Formula & Case & Theory & Remark & Result \\
\hline
Si dangling bond backed by two Si and one O near the SiO$_{2}$/Si$_{0.75}$Ge$_{0.25}$(001) interface, with the Si$_{0.75}$Ge$_{0.25}$ strained to Si & 0.7 Å into the Si0.75Ge0.25 from interface 2, total charge 0, reaction: Si-H + HF → Si-F + H2 & DFT-HSE06 & one path at one site in one model; an end point may not be fully relaxed; not checked against measurements & reactant-state energy measured from the neutral passivated site and a gas-phase HF molecule at infinite separation 0.23 eV; saddle-point energy measured from the neutral passivated site and a gas-phase HF molecule at infinite separation 1.58 eV; reaction energy for infinitely separated reactants and products -0.88 eV \\
O₂Si-back-bonded Si dangling bond near the SiO$_{2}$/Si(001) interface of model 2 & 0.9 Å into the amorphous SiO2 from interface 1, total charge 0, reaction: Si-H + HF → Si-F + H2 & DFT-r2SCAN & one path at one site in one model; the reactants have a lower arrangement; not checked against measurements & reactant-state energy measured from the neutral passivated site and a gas-phase HF molecule at infinite separation -0.04 eV \\
Si DB with N_2O backbonding near the Si$_{4}$O$_{5}$N$_{2}$/Si(001) interface & 4.1 Å into the amorphous Si4O5N2 from interface 1, total charge 0, reaction: Si-H + HF → Si-F + H2 & DFT-HSE06 & one path at one site in one model; an end point may not be fully relaxed; not checked against measurements & reactant-state energy measured from the neutral passivated site and a gas-phase HF molecule at infinite separation -0.16 eV; reaction energy for infinitely separated reactants and products -1.06 eV \\
Si$_{2}$N$_{2}$O/Si(001) interface & Si dangling bond (backed by three Si, a centre of the Pb family) near the interface, 0.8 Å into the Si from interface 1, total charge 0, reaction: Si-H + HF → Si-F + H2 & DFT-r2SCAN & one path at one site in one model; an end point may not be fully relaxed; not checked against measurements & reactant-state energy measured from the neutral passivated site and a gas-phase HF molecule at infinite separation 0.58 eV; saddle-point energy measured from the neutral passivated site and a gas-phase HF molecule at infinite separation 0.91 eV; energy of the final configuration relative to an isolated uncharged passivated centre and one HF molecule in vacuum -0.33 eV; reaction energy for infinitely separated reactants and products -0.94 eV \\
a Si dangling bond (backed by two C and one N) near the interface of nitrided SiO2 on 4H-SiC(11-20) & 0.6 Å into the 4H-SiC from interface 2, total charge 0, reaction: Si-H + HF → Si-F + H2 & HISS & one path at one site in one model; not checked against measurements & reactant-state energy measured from the neutral passivated site and a gas-phase HF molecule at infinite separation 0.63 eV; saddle-point energy measured from the neutral passivated site and a gas-phase HF molecule at infinite separation 2.16 eV; energy of the final configuration relative to an isolated uncharged passivated centre and one HF molecule in vacuum -0.01 eV; reaction energy for infinitely separated reactants and products -1.21 eV \\
near-interface Si dangling bond with three Si back-bonds at Al$_{2}$O$_{3}$/Si(001) & 0.9 Å into the Si from interface 1, the upper (001) face of Si against Al2O3, total charge 0, reaction: Si-H + HF → Si-F + H2 & RPBE & one path at one site in one model; the bonds that change differ from those named; not checked against measurements & reactant-state energy measured from the neutral passivated site and a gas-phase HF molecule at infinite separation 0.29 eV; saddle-point energy measured from the neutral passivated site and a gas-phase HF molecule at infinite separation 1.92 eV; energy of the final configuration relative to an isolated uncharged passivated centre and one HF molecule in vacuum 0.33 eV; reaction energy for infinitely separated reactants and products -0.56 eV \\
a Ga dangling bond (backed by two As and one O) near the interface of Al2O3 on cation-terminated In0.5Ga0.5As(001) & 0.5 Å into the In0.5Ga0.5As from interface 2, the lower cation-terminated (001) face of In0.5Ga0.5As against Al2O3, total charge 0, reaction: Ga-H + HF → Ga-F + H2 & RPBE & one path at one site in one model; not checked against measurements & reactant-state energy measured from the neutral passivated site and a gas-phase HF molecule at infinite separation 0.14 eV; saddle-point energy measured from the neutral passivated site and a gas-phase HF molecule at infinite separation 0.24 eV; energy of the final configuration relative to an isolated uncharged passivated centre and one HF molecule in vacuum -0.47 eV; reaction energy for infinitely separated reactants and products -0.91 eV \\